Crystal, System, Theory, Remark, "Electron-impact ionization rate coefficient (Maxwellian electrons, kT = 2 eV) [m³/s]", "Electron-impact ionization rate coefficient (Maxwellian electrons, kT = 3 eV) [m³/s]", "Electron-impact ionization rate coefficient (Maxwellian electrons, kT = 5 eV) [m³/s]", "Electron-impact ionization rate coefficient (Maxwellian electrons, kT = 10 eV) [m³/s]"
gaseous Fe(CO)4(NCMe), name: (acetonitrile)tetracarbonyliron, binary-encounter-Bethe (BEB) theory on Hartree-Fock orbitals with an ωB97M-V threshold, not checked against measurements; its ionization threshold is unsure; Hartree-Fock's electronic state may differ from DFT's, 7.6e-16, 3.9e-15, 2e-14, 1.1e-13
gaseous Si(SH)2, name: bis(sulfanyl)silicon, binary-encounter-Bethe (BEB) theory on Hartree-Fock orbitals with an ωB97M-V threshold, not checked against measurements, 5.4e-16, 3.8e-15, 2.2e-14, 9.7e-14
gaseous YH, name: yttrium monohydride, binary-encounter-Bethe (BEB) theory on Hartree-Fock orbitals with an ωB97M-V threshold, not checked against measurements; Hartree-Fock's electronic state may differ from DFT's, 2.8e-15, 1.1e-14, 3.5e-14, 9.9e-14
gaseous AlBr3, name: aluminium tribromide, binary-encounter-Bethe (BEB) theory on Hartree-Fock orbitals with an ωB97M-V threshold, not checked against measurements, 3.1e-16, 3e-15, 2.1e-14, 1.1e-13
gaseous ScFCl2, name: dichlorofluoroscandium, binary-encounter-Bethe (BEB) theory on Hartree-Fock orbitals with an ωB97M-V threshold, not checked against measurements; Hartree-Fock's electronic state may differ from DFT's, 1.3e-16, 1.4e-15, 1.1e-14, 6.4e-14
gaseous SnI2, name: tin diiodide, binary-encounter-Bethe (BEB) theory on Hartree-Fock orbitals with an ωB97M-V threshold, not checked against measurements, 1e-15, 6.8e-15, 3.6e-14, 1.5e-13
gaseous LaCl3(OH2), name: aquatrichlorolanthanum, binary-encounter-Bethe (BEB) theory on Hartree-Fock orbitals with an ωB97M-V threshold, not checked against measurements; Hartree-Fock's electronic state may differ from DFT's, 3.6e-16, 3.4e-15, 2.3e-14, 1.2e-13
gaseous NiCp(allyl), name: (allyl)(cyclopentadienyl)nickel, binary-encounter-Bethe (BEB) theory on Hartree-Fock orbitals with an ωB97M-V threshold, not checked against measurements; its ionization threshold is unsure; Hartree-Fock's electronic state may differ from DFT's, 1.2e-15, 6.2e-15, 3.1e-14, 1.4e-13
gaseous SnMe3, name: trimethyltin, binary-encounter-Bethe (BEB) theory on Hartree-Fock orbitals with an ωB97M-V threshold, not checked against measurements, 8e-16, 4.5e-15, 2.3e-14, 1.1e-13
gaseous TiF2, name: titanium difluoride, binary-encounter-Bethe (BEB) theory on Hartree-Fock orbitals with an ωB97M-V threshold, not checked against measurements; Hartree-Fock's electronic state may differ from DFT's, 1.8e-16, 1e-15, 5.6e-15, 2.9e-14
gaseous BHCl, name: chlorohydridoboron, binary-encounter-Bethe (BEB) theory on Hartree-Fock orbitals with an ωB97M-V threshold, not checked against measurements, 2.1e-16, 1.4e-15, 8.2e-15, 4.1e-14
gaseous CrO2F, name: fluorodioxochromium, binary-encounter-Bethe (BEB) theory on Hartree-Fock orbitals with an ωB97M-V threshold, not checked against measurements; its ionization threshold is unsure; Hartree-Fock's electronic state may differ from DFT's, 2.1e-17, 3e-16, 3.2e-15, 2.5e-14
gaseous Ir(acac)2, name: bis(acetylacetonato)iridium, binary-encounter-Bethe (BEB) theory on Hartree-Fock orbitals with an ωB97M-V threshold, not checked against measurements; Hartree-Fock's electronic state may differ from DFT's, 1.3e-15, 8e-15, 4.5e-14, 2.2e-13
gaseous MoO2(OEt), name: ethoxodioxomolybdenum, binary-encounter-Bethe (BEB) theory on Hartree-Fock orbitals with an ωB97M-V threshold, not checked against measurements; Hartree-Fock's electronic state may differ from DFT's, 1.7e-16, 1.5e-15, 1.2e-14, 7.1e-14
gaseous Me2NNH2, "name: 1,1-dimethylhydrazine", binary-encounter-Bethe (BEB) theory on Hartree-Fock orbitals with an ωB97M-V threshold, not checked against measurements, 2.8e-16, 2e-15, 1.2e-14, 6.6e-14
gaseous WCl6, name: tungsten hexachloride, binary-encounter-Bethe (BEB) theory on Hartree-Fock orbitals with an ωB97M-V threshold, not checked against measurements; Hartree-Fock's electronic state may differ from DFT's, 3e-16, 3.2e-15, 2.5e-14, 1.4e-13
gaseous InMe2(OMe), name: methoxodimethylindium, binary-encounter-Bethe (BEB) theory on Hartree-Fock orbitals with an ωB97M-V threshold, not checked against measurements, 3.6e-16, 2.8e-15, 1.8e-14, 9.5e-14
gaseous Hdmae, name: 2-dimethylaminoethanol, binary-encounter-Bethe (BEB) theory on Hartree-Fock orbitals with an ωB97M-V threshold, not checked against measurements, 2.9e-16, 2.2e-15, 1.5e-14, 8.6e-14
gaseous AlMe2(OH), name: hydroxodimethylaluminium, binary-encounter-Bethe (BEB) theory on Hartree-Fock orbitals with an ωB97M-V threshold, not checked against measurements, 1.9e-16, 1.7e-15, 1.2e-14, 6.9e-14
gaseous ZrH2, name: zirconium dihydride, binary-encounter-Bethe (BEB) theory on Hartree-Fock orbitals with an ωB97M-V threshold, not checked against measurements; Hartree-Fock's electronic state may differ from DFT's, 9.4e-16, 4.8e-15, 2.1e-14, 7.4e-14
gaseous Pd(PF3), name: (trifluorophosphine)palladium, binary-encounter-Bethe (BEB) theory on Hartree-Fock orbitals with an ωB97M-V threshold, not checked against measurements; Hartree-Fock's electronic state may differ from DFT's, 3e-16, 2.2e-15, 1.3e-14, 6.6e-14
gaseous HCN, name: hydrogen cyanide, binary-encounter-Bethe (BEB) theory on Hartree-Fock orbitals with an ωB97M-V threshold, not checked against measurements, 2.3e-17, 3.1e-16, 2.9e-15, 1.9e-14
gaseous SiH2ClBr, name: bromochlorosilane, binary-encounter-Bethe (BEB) theory on Hartree-Fock orbitals with an ωB97M-V threshold, not checked against measurements, 2.2e-16, 2.1e-15, 1.5e-14, 7.8e-14
gaseous Fe(C4H6), name: (butadiene)iron, binary-encounter-Bethe (BEB) theory on Hartree-Fock orbitals with an ωB97M-V threshold, not checked against measurements; its ionization threshold is unsure; Hartree-Fock's electronic state may differ from DFT's, 1.2e-15, 5.9e-15, 2.6e-14, 1.1e-13